Calculated properties

Task: estimate the r2SCAN meta-GGA result for the (110) surface of pyrite-type PbO2 (Pa-3) (5.7 Å film).
Answer: electron affinity 6.46 eV

Q: What does MACE-MPA-0 (machine-learned potential) give for neutral antisite Tl on the Rb sublattice in RbSTl (R3m, #160) (36-atom cell, μ_i = μ_i(pure element))?
A: The defect formation energy is 1.00 eV.

Q: What does DFT (PBEsol) give for GeS₃Sc₆Se₂ (C2/m, #12)?
A: The bulk modulus is 97 GPa.

Task: estimate the r2SCAN meta-GGA result for Ag₄S₂Se₃Te (Cm, #8).
Answer: energy of formation -0.06 eV/atom